At the PBE0-D3(BJ)//ωB97X-D3(BJ) level, the gas-phase dissociative electron attachment e⁻ + GeCl3(NMe2) → GeCl3 + NMe2⁻ (remark: not checked against measurements) shows a thermodynamic threshold energy at 0 K of 2.51 eV.

According to rev-vdW-DF2, EtCp–SiI₃ bond cleavage in adsorbed cyclo[C(CH₂CH₃)(SiI₃)CHCHCHCH] on Si-terminated NiSi₂(111) (both fragments adsorbed) (remark: this method missed its lab check) has a forward activation barrier from the adsorbed reactant of 0.81 eV and an E_TS − E(gas-phase reactant) of -0.27 eV.

According to r2SCAN+rVV10, polar orthorhombic (Pca21) HfO2 with Er on 6.25% of the cation sites and compensating vacancies on 1.56% of the O sites ((001) film at -2% biaxial strain, one quasi-random Hf30Er2O63 cell, single domain, axis 1 the long one and 3 along the polarization as counted from fluorite) has an e33 (clamped-ion) of 0.62 C/m², a relaxed-ion minus clamped-ion piezoelectric constant e33 of -1.45 C/m² and a C33 at fixed internal atomic coordinates of 465 GPa.

According to r2SCAN, an O atom (bonded to 1 Ga and 2 Zn; to 1 In, 1 Ga and 2 Zn without the defect; 2.74 Å from the defect) at an O vacancy (charge +2; the missing O was bonded to 1 In, 1 Ga and 2 Zn; nearest metals Zn at 2.3 Å, Zn at 2.3 Å, Ga at 2.9 Å, Ga at 3.2 Å and In at 3.7 Å) in amorphous mixed oxide of indium, gallium and zinc in the atomic proportions 4:2:3 (remark: not checked against measurements; a learned potential made the glass; includes a lasting rearrangement of the glass; without the cell's charged background, about 0.2 eV higher per unit of positive charge; with the core hole its sign may differ) has an O 1s binding energy shift in the initial-state approximation, relative to the O mean in the pristine film of 0.01 eV and an O 1s BE shift (initial state only, same atom, defective minus pristine) of 0.12 eV.

At the optB88-vdW//rev-vdW-DF2 level, HCOOH adsorbed on the Ru(0001) surface at an ethylbenzene precoverage of 1.3 nm⁻² (1.59 nm² cell, PhEt: ethylbenzene) (remark: the same calculation in rev-vdW-DF2 missed its lab check on clean surfaces; the clean surface's cell may differ in width) shows a coverage-induced change in adsorption energy from the clean surface (positive if weaker) of 0.08 eV.

According to r2SCAN+rVV10, a freestanding (101)-oriented tetragonal HfO₂ (P42/nmc) thin film with a thickness of 8 cation layers (hkl for a 3.6 × 3.6 × 5.2 Å cell, adsorbate-free, in-plane cell optimized, areas quoted as cleaved) (remark: not checked against measurements; the film left that phase as it relaxed, and what it became depends on the search) has an average surface M–O_3c bond length of 2.12 angstrom, a ⟨q_Bader⟩ of surface O_3c of -1.32 e, an average surface M–O_4c bond length of 2.17 angstrom and a ⟨q_Bader⟩ of surface O_4c of -1.34 e.

At the PBE0-D3(BJ)//ωB97X-D3(BJ) level, the formation of the ZrI₂⁺/O⁻ ion pair in electron collisions with free ZrOI₂ molecules (remark: not checked against measurements) shows a thermodynamic threshold energy at 0 K of 13.02 eV.

At the HSE06 on r2SCAN geometries level, a Ga atom (bonded to 5 O; 2.63 Å from the defect) at interstitial H (charge +1; as a hydroxyl; nearest metals Zn at 2.4 Å, Zn at 2.5 Å, In at 2.6 Å, Ga at 2.6 Å and In at 2.7 Å) in amorphous mixed oxide of indium, gallium and zinc in the atomic proportions 1:3:2 (remark: such values missed their lab check; a learned potential made the glass) shows a C_Q (e²qQ/h) of ⁷¹Ga of -9.0 MHz.

According to B2GP-PLYP-D3(BJ)//ωB97X-D3(BJ), the gas-phase dissociative electron attachment e⁻ + MoCp2(NH2)2 → MoCp(NH2)2 + Cp⁻ (remark: not checked against measurements; a ground state's spin is unsure) has a thermodynamic threshold energy at 0 K of 0.96 eV.

At the r2SCAN + a Boltzmann size-effect model level, L12 Rh₃Ta (Pm-3m, No. 221) ((001) single crystal, transport along [100], fully diffuse surface scattering (p = 0)) (remark: not checked against measurements; its bulk resistivity comes from a calculation that missed its lab check) shows a line resistivity at 295 K (5 nm CD, aspect ratio 1) of 27.4 μΩ-cm, a line resistivity at 295 K (10 nm CD, aspect ratio 1) of 17.9 μΩ-cm and a line resistivity at 295 K (20 nm CD, aspect ratio 1) of 13.0 μΩ-cm.

According to transition-state theory on ωB97M-V//r2SCAN+rVV10, the reaction O-H* + SiCl4 → O-SiCl3* + HCl (first ligand exchange) on SiO₂(101) surface (α-cristobalite) bearing 4.9 OH/nm² as single silanols (lateral cell area of 1.63 nm²) (remark: r2SCAN+rVV10 missed its lab check on barriers) has a log10 of the rate constant in s⁻¹ from the adsorbed state at 300 °C of 3.5 and a log10 of the rate constant in s⁻¹ from the adsorbed state at 400 °C of 4.6.

At the r2SCAN level, an additional calcium atom in the amorphous Si₃N₄ matrix (mean of per-cell minimum-energy sites) (remark: not checked against measurements; a learned potential made the glass; the guest binds to a flaw of the glass in some cells; a charge between them is left out, as it didn't stay on the guest) shows a (2+/0) thermodynamic transition level above the valence band edge of 1.39 eV.

At the r2SCAN + defect scattering theory level, the Cᵢ defect in cubic ScAl₃ (Pm-3m, No. 221) (remark: not checked against measurements) shows a residual resistivity per atomic percent in the dilute limit of 14.0 μΩ cm per at.%.

According to scalar-relativistic Hartree-Fock, an isolated neutral He–Ir atom pair (lowest electronic state found, relative to the separated-atom limit) (remark: not checked against measurements; lacks spin-orbit coupling, which matters here) has a potential energy of interaction with the atoms 0.6 Å apart of 142.9 eV, a potential energy of interaction with the atoms 0.7 Å apart of 83.04 eV, a potential energy of interaction with the atoms 0.8 Å apart of 49.69 eV, a potential energy of interaction with the atoms 0.9 Å apart of 30.16 eV, a potential energy of interaction with the atoms 1 Å apart of 18.43 eV and a potential energy of interaction with the atoms 1.1 Å apart of 11.38 eV.

According to PBE0-D3(BJ)/SMD//B3LYP-D4, the GeH₂(OH)-GeH₃ + CH3COOOH reaction (aqueous Ge-Ge oxidation, cluster model of Ge) (3 more waters included explicitly, 1 mol dm⁻³ etchant, oxidation proceeds stepwise) (remark: this method missed its lab check; the change with temperature is unreliable; B3LYP-D4 and ωB97M-V disagree, so the saddle may be misplaced; ωB97M-V's barriers for Ge and SiGe are far above those from measured etch rates) has a log10 of the pseudo-first-order Eyring rate constant per bond in s⁻¹ at 80 °C and 1 mol/L etchant of -2.0.

According to CCSD(T)//PBE0-D3(BJ), the gas-phase reaction SiPh(OMe)3 + NH3 → SiPh(NH2)(OMe)2 + MeOH (remark: not checked against measurements; the barrier from the reactants' complex may be much higher) has a ΔH‡ (298 K), one step, relative to separated reactants of 124.8 kJ mol⁻¹.

At the rev-vdW-DF2 level, C₂H₅(ads) → CH₃(ads) + CH₂(ads) on Mo₅Si₃(110) with Si termination (remark: this method missed its lab check) shows a forward activation barrier from the adsorbed reactant of 2.16 eV.

According to RPBE//rev-vdW-DF2, the reaction H2* → 2 H* on Al/Ni-terminated NiAl(110) precovered with 12.8 Al per nm² (lateral cell area: 0.94 nm²) (remark: not checked against measurements) has a reaction energy relative to isolated adsorbed species, without coadsorbate interactions of 0.00 eV.

According to LAK on r2SCAN geometries, an In atom (bonded to 5 O at 2.08 to 2.24 Å) in amorphous In-Ga-Zn oxide (In:Ga:Zn = 2:1:1) (defect-free, quenched sample 4) (remark: such values missed their lab check, which had only other elements; a learned potential made the glass) has a ¹¹⁵In NMR quadrupolar coupling parameter C_Q of 351 MHz.

According to LC-ωPBE-D3(BJ)/SMD//B3LYP-D4, the aqueous transformation of the reactants HF and In(OH)₂(OInF(OH)(H₂O))(H₂O) into the products InF₂(OH)(H₂O) and In(OH)₃(H₂O) (undissociated solutes at 1 mol L⁻¹ in pure water, no explicit solvent molecules) (remark: checked against only a few measurements; the continuum hydrates HF too weakly) has a Δ_rG(25 °C) of -2.4 kJ mol⁻¹.

At the r2SCAN+rVV10 with PBEsol's Born charges and ε∞ level, a rutile cell of 16 TiO₂ formula units with substitution of 1 Sr for Ti and 2 F for O (lowest-energy configuration found, relaxed to zero stress, space group P1, ideal rutile axes with a ≤ b, single domain at 0 K and constant strain) (remark: this method missed its lab check; the rutile cell can't hold a distortion that may lower it; undoped rutile TiO2 comes out much too soft) shows an avg. static dielectric constant κ of 342, an a-axis static dielectric constant of 388, a static dielectric constant along b of 408 and a static k value in the c direction of 230.

According to B2GP-PLYP-D3(BJ)//ωB97X-D3(BJ), the formation of the WF₂⁺/S⁻ ion pair in electron collisions with free WSF₂ molecules (remark: not checked against measurements) has a thermodynamic threshold energy at 0 K of 12.05 eV.

At the transition-state theory on r2SCAN+rVV10 level, MoCl5 adsorbed on a full inhibitor layer of acetic acid (bound by AcOH + OH* → C2H3O2* + H2O; 5.7 per nm²), less one molecule per cell, on wurtzite-type CoO(0001) surface with a bridging OH coverage of 5.7 nm⁻² (model of the native oxide of Co) (slab cell with a surface area of 1.40 nm²) (remark: not checked against measurements; it binds more strongly between the inhibitors; with estimated vibrations) shows a molecular desorption activation energy from the local Arrhenius slope at 400 °C of 1.35 eV, a log10 A (s⁻¹), molecular desorption, 400 °C of 17.1, a log10(k_des/s⁻¹) for molecular desorption at 250 °C of 4.0, a log10(k_des/s⁻¹) for molecular desorption at 400 °C of 6.9 and a log10(k_des/s⁻¹) for molecular desorption at 550 °C of 8.7.

At the a mean-field microkinetic model on optB88-vdW//rev-vdW-DF2 (worse than guessing on published processes) level, thermal ALD of Al3Ti on Al-terminated Al3Ti(110) from TiCpCl3, then AlI3, then H2 (doses: 10 Pa for 2 s then 100 Pa for 10 s then 100 Pa for 10 s, with 5 s purges) (remark: this model missed its lab check; the model has no sink for the precursor's carbon, so any that stays limits growth; no growth of Al3Ti, with solid TiC favoured; that may be false, as this functional puts deposition too far uphill; not yet steady) shows a net GPC (Al, 100 °C) of -0.0057 atoms/nm² and a net GPC (Ti, 100 °C) of 0.00 atoms/nm².

At the B2GP-PLYP-D3(BJ)//ωB97X-D3(BJ) level, gaseous Sn(tBu)(NMe2)2 (name: (tert-butyl)bis(dimethylamido)tin) (remark: not checked against measurements) shows a vertical IP of 6.29 eV, an adiabatic ionization energy of 5.85 eV, a vertical electron affinity of 1.33 eV, an EA (adiabatic) of 1.98 eV and a vertical electron detachment energy of the anion of 2.29 eV.

According to detailed balance with unit sticking on optB88-vdW//rev-vdW-DF2, Mo(CH2CHCH2)Cp(CO)2 adsorbed on Mo(110) (remark: the same calculation in rev-vdW-DF2 missed its lab check on binding energies) has a common logarithm of the desorption rate coefficient k_des in s⁻¹ at 200 °C of -32.4, a common logarithm of the desorption rate coefficient k_des in s⁻¹ at 300 °C of -23.2 and a common logarithm of the desorption rate coefficient k_des in s⁻¹ at 400 °C of -16.7.

At the DD-r2SCAN level, the Rh_Al defect in sapphire (Al₂O₃) (charge-state-specific ground-state geometry) (remark: the supercell may bias an open shell's anisotropy; not checked against measurements) shows a biaxial strain coefficient of the formation energy ((001) plane, tensile strain positive) in charge state -1, Fermi energy at the valence-band maximum of -344 meV/%, a strain sensitivity of the defect formation energy under [100] uniaxial tensile stress, signed minimum over orientations (q = -1, Fermi level at VBM) of -149 meV/% and a formation energy change per unit tensile strain under [100] uniaxial stress, highest value over orientations, q = -1, E_F at the valence band maximum of -92 meV/%.

According to HSE06-D3(BJ)//r2SCAN+rVV10, the reaction N-H* + Ti(NMe2)4 → N-Ti(NMe2)3* + HNMe2 (Ti(NMe2)4 = tetrakis(dimethylamido)titanium) on amorphous Si₃N₄ surface with 4.3 NH₂ nm⁻² and 4.3 NH nm⁻² (slab cell with a surface area of 1.16 nm²) (remark: not checked against measurements; its edge-sharing tetrahedra may be unusually reactive; one patch of a glass that a learned potential made; the slab has a lower form) has a reaction energy from the separated reactants to the adsorbed products of -0.94 eV, an energy of the separated products relative to the separated reactants of -0.83 eV and a by-product desorption energy of 0.11 eV.

At the detailed balance with unit sticking on rev-vdW-DF2 level, Zn(iPr-amd)(C2H5) adsorbed on Cu(111) (iPr-amd: N,N'-diisopropylacetamidinate) (remark: this method missed its lab check on binding energies; some starts fell apart, so it may be short-lived) shows a common logarithm of the desorption rate coefficient k_des in s⁻¹ at 200 °C of 4.8, a common logarithm of the desorption rate coefficient k_des in s⁻¹ at 300 °C of 7.5 and a common logarithm of the desorption rate coefficient k_des in s⁻¹ at 400 °C of 9.3.

According to HSE06, an O vacancy in amorphous In2O3 (180-atom sample no. 1) (remark: a learned potential made the glass; not checked against measurements; the RPA puts such levels lower in energy) has an energy of the conduction band minimum relative to the (+2/0) transition level, between each charge state's most favourable site of -0.65 eV.

At the r2SCAN+rVV10//PBE0-D3(BJ) level, the gas-phase reaction Al(acac)Cl2 → Al(CH3)Cl2 + CH3C(O)CHCO (acac: acetylacetonate) (remark: not checked against measurements) shows an enthalpy of reaction at 298 K of 368.0 kJ mol⁻¹.

At the r2SCAN+SOC + Boltzmann transport with a constant relaxation time level, hexagonal PtMg₃ (P6₃/mmc, No. 194) (r2SCAN-optimized geometry) (remark: the same calculation in r2SCAN missed its lab check on Hall coefficients for a constant mean free path; a component's sign depends on the scattering that is assumed) shows a weak-field ordinary Hall coefficient at 295 K with the magnetic field along the a axis of 1.14 ×10⁻¹⁰ m³/C, a low-field ordinary Hall coefficient R_H at 295 K for B ∥ c of 3.31 ×10⁻¹⁰ m³/C and an ordinary Hall effect (OHE) coefficient averaged over orientations at 295 K (weak field, negative for electrons) of 1.86 ×10⁻¹⁰ m³/C.